DFT results

Compound & Space group & System & Functional & Remark & Result \\
\hline
the reaction CHCHCC* → C2H2* + C2* on Co/Si-terminated CoSi2(110) & - & - & optB88-vdW//rev-vdW-DF2 & the same calculation in rev-vdW-DF2 missed its lab check & activation energy (Ea) relative to the adsorbed reactant state 1.11 eV \\
dissociation of adsorbed HCOOH into adsorbed COOH and H on CH2CHCH2-precovered Mo(321) (2.7 CH2CHCH2 per nm²) & - & 1.11 nm² surface supercell & rev-vdW-DF2 & not checked against measurements & reaction energy for separately adsorbed reactants and products -0.53 eV \\
a free-standing (211) film of 5 cation layers cut from antipolar orthorhombic (Pbca) Hf0.5Zr0.5O2 & - & indexed on a 10.0 × 5.2 × 5.1 Å cell, Hf and Zr in alternate planes, at +1.5% biaxial strain, bare & r²SCAN+rVV10 & not checked against measurements & in-plane normal stress of the equally strained bulk along the 7.39 Å lattice vector (positive in tension) 5.78 GPa; yy component of the bulk stress tensor at equal strain (x along the 7.39 Å cell vector, z along the film normal, positive for tension) 5.99 GPa; abs(σxy) of the bulk at equal strain (x ∥ 7.39 Å cell edge, xy = film plane) 0.52 GPa \\
cubic titanium nitride (TiN) & Fm-3m, #225 & vanadium dopant on a Ti site, element-rich limits at μi = μi(pure element) or where a vacancy formation energy reaches zero, other compounds neglected & r2SCAN & not checked against measurements & V impurity formation energy in the Ti-rich limit, referenced to bulk V 0.42 eV; V impurity formation energy in the N-rich limit, referenced to bulk V -1.80 eV \\
bixbyite indium oxide & - & B dopant on an In site, In site symmetry C2, defect charge +2, B off-site, excl. free-carrier scattering & r²SCAN + T-matrix and Boltzmann transport & this method missed its lab check on dopants that give free carriers; the defect's scattering is probably a little low; rough, as it's largely extrapolated to long waves & κL at 300 K with 1 × 10²¹ defects/cm³ 4.96 W m⁻¹ K⁻¹ \\
pristine copper (111) substrate & - & C atom (bonded to H, 2 C and In; one of 3 alike) of intact adsorbed InCp, at a coverage of 1.14/nm² & PBEsol ΔSCF on r²SCAN+rVV10 geometries & not checked against measurements; a charge-transfer final state, so the main line may lie higher & core-level C 1s binding-energy shift (relative to C bonded to H, 2 C and In in gaseous InCp, after adding the adsorbate-free surface's work function) -0.53 eV \\
silicon dangling bond with two O back-bonds and one Si back-bond near the SiO2/Si(111) interface & - & 1.4 Å into the amorphous SiO2 from interface 1, total charge 0, reaction: Si-H + HF → Si-F + H2 & HISS + transition-state theory with a kT/h prefactor & one path at one site in one model; an end point may not be fully relaxed; not checked against measurements & log10(k_forward [s⁻¹]), ZPE included, at 125 °C -0.2; log10(k_forward [s⁻¹]), ZPE included, at 400 °C 5.4 \\
the gas-phase dissociative ionization e⁻ + NbF4(NHtBu) → NbF3(NHtBu) + F⁺ + 2 e⁻ & - & - & r²SCAN-D4//ωB97X-D3(BJ) & not checked against measurements & reaction threshold energy from thermochemistry at 0 K 22.96 eV \\
bare GaAs(110) surface & - & reaction H2S(g) → SH* + H* (dissociative adsorption; SH goes to the Ga atom and H to the As atom) at two bonded surface atoms (bare Ga and bare As), surface cell area 1.35 nm² & r²SCAN+rVV10 & - & ZPE correction to the activation barrier, relative to the adsorbed state -0.09 eV; zero-point energy correction to the transition-state energy relative to the separated reactants -0.02 eV; ZPE shift of the initial-state adsorption energy (before reaction) 0.07 eV; change in the product's energy relative to the separated reactants on including ZPE 0.05 eV \\
single interstitial Ni atom in a-Ga2O3 & - & in charge state +3, EF = (E_VBM + E_CBM)/2, averaged over the most favourable site per cell & r²SCAN+rVV10 on r²SCAN geometries & not checked against measurements; a learned potential made the glass & solution energy relative to bulk Ni -0.07 eV; incorporation energy relative to an isolated Ni atom -4.91 eV \\
amorphous 5:1:6 indium-gallium-zinc oxide & - & O atom (bonded to 2 In and 2 Zn; 3.41 Å from the defect) at an O vacancy (charge +2; the missing O was bonded to 1 In and 2 Zn; nearest metals In at 2.2 Å, Zn at 2.7 Å, Zn at 2.8 Å, Zn at 2.8 Å and Zn at 3.0 Å) & LAK on r²SCAN geometries & such values missed their lab check; a learned potential made the glass; includes a lasting rearrangement of the glass & ¹⁷O quadrupolar coupling constant C_Q -3.36 MHz \\
amorphous InZnO_x (In/Zn = 1/2) & - & Zn atom (neighbours O at 1.87, 2.00 and 2.03 Å; nearest metal Zn at 2.75 Å; 1.94 Å from the defect) with the most spin in its sphere at an O vacancy with one H 2.7 Å away (charge 0; as H on metal; the missing O was bonded to 1 In and 3 Zn; the metals nearest to the vacant site are Zn at 1.8 Å, Zn at 1.9 Å, Zn at 1.9 Å, In at 2.6 Å and In at 2.9 Å) & LAK on r²SCAN geometries & not checked against measurements; a learned potential made the glass; it may ionize in a larger cell; the isotropic part lacks core polarization; this form is never the stable one in HSE06 & A_iso(⁶⁷Zn) 307 MHz; smallest-magnitude principal value of the ⁶⁷Zn hyperfine tensor 295 MHz; principal value of A(⁶⁷Zn) with the second-largest magnitude 297 MHz; principal value of A(⁶⁷Zn) with the largest magnitude 329 MHz \\
Ni2Al3 & P-3m1 & Rh on Ni's site & optB86b-vdW on r²SCAN geometries & not checked against measurements & Rh impurity formation energy, referenced to bulk Rh and bulk Ni -0.43 eV \\
cubic carbon (C) & Fd-3m, #227 & S-vacancy complex (V(C)–S(C)), net magnetization 0 μB (q = 0), 1 μB (q = -1) & DD-r²SCAN & such values missed their lab check & emission bandwidth at 0 K for electron capture by a center of charge 0 0.33 eV; full width at half maximum of the emission band at 0 K for hole capture at charge -1 0.33 eV \\
Bi/Rh(111) (single adatom, B step, triangular microfacet) & - & - & transition-state theory on r²SCAN+rVV10 with PBEsol's prefactor & this method missed its lab check on barriers; the slab's magnetism may be an artefact & hopping rate per path for step descent at 25 °C 4.3 s⁻¹; hopping rate per path for step descent at 100 °C 860 s⁻¹; hopping rate per path for step descent at 250 °C 360000 s⁻¹; hopping rate per path for step descent at 400 °C 1e+07 s⁻¹ \\
cubic aluminum (Al) & Fm-3m, #225 & single B-step kink (close-packed step, triangular microfacet) on (111), unreconstructed, from vicinal (17 19 9), kink spacing 12.8 Å, terrace width 8.2 Å, averaged over Al atoms with coordination number 7 (cutoff 3.41 Å) & PBEsol & - & displacement u⊥ from the bulk lattice site (normal to the vicinal plane, positive outwards) -0.08 angstrom; average relative bond-length change Δd/d_bulk -1.5 % \\
magnesium oxide (MgO) & - & vacancy–Ga defect pair (V(Mg)–Ga(Mg)), charge 0, spin 1/2, about Cs symmetry, nucleus: O with 5 Mg at 2.13 to 2.23 Å, with the most spin & PBEsol on HSE06 geometries & HSE06, which gave the structure, may spread the hole too far & isotropic part of the ¹⁷O hyperfine tensor -22.3 MHz; anisotropic ¹⁷O hyperfine coupling constant b (A∥ = a + 2b) -67.7 MHz; ¹⁷O quadrupole coupling constant -7.86 MHz; local spin population from Voronoi analysis 0.464 electrons \\
short-circuited RuO2(100)/Hf0.5Zr0.5O2(001)/RuO2(100) capacitor with a polar Pca2_1 film and O-terminated electrodes & - & 8 cation planes thick, ordered alloy, rutile RuO2 strained to fit the film, abrupt single-domain model, polarization counted from cubic fluorite, with 1/2 O added for each outermost cation at its top interface, polarized toward the top interface & LDA on r²SCAN+rVV10 geometries & not checked against measurements & out-of-plane internal field E_int in the film (positive if parallel to the polarization) 2.5 MV/cm \\
amorphous indium gallium oxide (2:1 In:Ga) with one O replaced by F & - & mean of 4 sites, coordination of the replaced O: 2 In + 1 Ga & HSE06 & a learned potential made the glass; not checked against measurements; the sites that gave a value needn't be typical; some of the neutral vacancies are shallow in r2SCAN, and may ionise in a larger cell & Fermi level, counted upwards from the conduction band minimum, at which the ion takes two electrons and parts into a neutral O vacancy and a distant ion (charge +1) 0.94 eV \\
(100) surface of LiF & - & reaction Li(en)* + F* → Li vacancy + LiF(en)(g) (en = ethylenediamine) at a top Li atom (originally bonded to 5 F), surface unit cell of 1.18 nm² & r²SCAN+rVV10 & not checked against measurements & E_des(etch product) 3.53 eV \\
the aqueous cleavage of the Si-N bond of Si(NH2)2(OH)-NHSiH3 (a cluster model of silicon nitride) by H3PO4 & - & 4 further explicit waters, etchant at 1 mol/L, associative path & PBE0-D3(BJ)/SMD//B3LYP-D4 & this method missed its lab check; probably overstates the barrier, as another protonated group would leave first; ωB97M-V's Si-N barriers are far below those from measured etch rates & overall free-energy barrier ΔG‡ (25 °C, largest climb from the reactants or any earlier minimum) 35.8 kJ mol⁻¹; log10 k (Eyring, per bond, k in s⁻¹, 25 °C, 1 M etchant) 6.5 \\
rhombohedral perovskite lanthanum aluminate & - & vacancy–N defect pair (V(Al)–N(O)), charge +2, C1 symmetry, local vibrational mode: the highest of 3 found about its light atoms & PBEsol at r²SCAN's lattice & its lab check passed, but had no case like this & vibrational frequency in the harmonic approximation 1229 cm-1 \\
corundum (alumina) & - & La–La defect pair (La(Al)–La(Al)), charge 0, atom: O with 2 Al at 1.79 to 1.92 Å and 2 La at 2.14 to 2.39 Å, 2.1 Å from the defect & r2SCAN & - & ground-state q_Bader(O) -1.51 e; Δq_Bader(O) relative to the pristine bulk 0.16 e \\
vacuum-separated HfO2 (001) slab containing 2 cation planes and constructed from the antipolar orthorhombic structure (space group Pbca) & - & pristine surface, indexed using lattice parameters 10.0, 5.2 and 5.0 Å & r²SCAN+rVV10 & not checked against measurements; the film left that phase as it relaxed, and what it became depends on the search & excess stress per surface in the direction of the 5.21 Å cell edge (positive values tensile) 0.44 N/m; half the slab's total excess 2D stress perpendicular to the 5.21 Å lattice vector (tensile positive) 1.26 N/m; absolute in-plane excess shear stress per surface parallel to the 5.21 Å cell edge 0.00 N/m \\